First-principles data

According to r2SCAN+rVV10, a free-standing (011) slab of polar orthorhombic (Pca21) ZrO2 with 12 cation layers (polar along c, each face carrying 3 H2O per 38 Å² cell, with 1 H⁺ fewer on the positive face and 1 more on the negative face) (remark: not checked against measurements) has a surface formation energy (mean of both faces, relative to the crystal and free H2O at 0 K) of -0.12 J m⁻² and an excess energy over the bulk monoclinic (P21/c) polymorph and free H2O molecules at 0 K of 12.1 meV per cation.